formula  space group  case  method  remark  surface energy [J/m2]
Pd5Sn (10-10)  R32  8.3 Å film  DFT (PBEsol)  -  1.77
Hf2WTiO8 (010)  Imm2  10.1 Å film  DFT (PBEsol)  doubtful  0.74
RuCo6 (10-11)  R-3  12.4 Å film  SevenNet-l3i5 (machine-learned potential)  -  2.92
Sr2CaIr (010)  Pnma  9.7 Å film  vdW-DF3-opt1  doubtful: it includes the strain energy of another functional's geometry  0.50
AuInBi (11-20)  P6_3mc  4.5 Å film  DFT (PBEsol)  -  0.60
TaPd2Zn  P4/mmm  (110) surface, 6.0 Å film  r2SCAN+SOC  doubtful: it includes the strain energy of another functional's geometry  2.02
TiNb3C2N2 (100)  I4/mmm  4.4 Å film  PET-OMat-S (machine-learned potential)  -  1.18
Ta2Se3 (010)  P2_1/m  6.7 Å film  HSE06 hybrid DFT  doubtful: it includes the strain energy of another functional's geometry  0.80
MgSnO2 (100)  Ama2  14.5 Å film  r2SCAN meta-GGA  -  0.69
MoSi3C4 (010)  Cm  7.7 Å film  PET-OMat-S (machine-learned potential)  -  2.06
PtAu8 (001)  I4/mmm  6.1 Å film  EAM (force field)  -  1.08
Zr5Ru4Cu (110)  P4/mmm  9.1 Å film  DFT (PBEsol)  -  2.13
Zr2AuB2  Cmmm  (110) surface, 12.2 Å film  HSE06 hybrid DFT  doubtful: it includes the strain energy of another functional's geometry  2.63
ordered In2S1.5Se1.5 (100)  C2  19.6 Å film  HSEsol  doubtful: it includes the strain energy of another functional's geometry  0.38
KLiCu2Br4  I222  (001) surface, 12.5 Å film  HSE06 hybrid DFT  -  0.06
TaRh3 (0001)  P6_3/mmc  19.9 Å film  HSE06 hybrid DFT  doubtful: it includes the strain energy of another functional's geometry  2.69